the reaction cyclo[C(CH2)CHCHCHCH]* + O* → cyclo[C(CH)CHCHCHCH]* + OH* on Rh(100) | rev-vdW-DF2 (remark: not checked against measurements) | ΔEr (each adsorbed species calculated separately) 0.26 eV
reaction Ir(CH2CHCHCH2)(Cp)* + O* → Ir(CH2CHCHCH)(Cp)* + OH* on Ir(100) | optB88-vdW//rev-vdW-DF2 (remark: this method puts whole depositions too far uphill) | ΔEr (each adsorbed species calculated separately) -3.75 eV
α-cristobalite SiO₂(101) surface with a coverage of 4.9 F/nm², etch step (*O)SiF3 + ClF3(g) → *OClF2 + SiF4(g) (ClF3 breaking the last Si-O back bond; once the site has reacted with 2 HF), 1.63 nm² cell | rev-vdW-DF2//r2SCAN+rVV10 (remark: not checked against measurements; other bonds change too) | reaction energy from separated reactants to separated products -0.20 eV | relative energy of the adsorbed product state (separated reactants = 0) -0.41 eV
decomposition of surface-bound CH₃CH₂OH to surface-bound CH₃CHOH and H on Mo(110) with 10.7 coadsorbed O atoms per nm², 1.12 nm² cell | rev-vdW-DF2 (remark: not checked against measurements; the layer rearranges into a lower form than its reference; the layer has a lower arrangement that the search missed) | ΔEr (each adsorbed species calculated separately) 0.12 eV
dissociation of adsorbed N₂O into NO* and N* on Ru(0001) bearing 1.3 2,4-dimethylpentadienyl per nm², 1.59 nm² cell, dmpd: 2,4-dimethylpentadienyl | RPBE//rev-vdW-DF2 (remark: not checked against measurements) | ΔEr (each adsorbed species calculated separately) -2.17 eV
Si(110):F with one F per top Si, etch step Br(g) → Br (on its neighbour Si), with the surface's Si-Si parted (the first reaction of Br• near the Si-Si chain bond of (*Si)(*SiF)2SiF), 1.25 nm² cell | RPBE//r2SCAN+rVV10 (remark: not checked against measurements; without the halogen atom's spin-orbit coupling) | reaction energy relative to the separated reactants -0.80 eV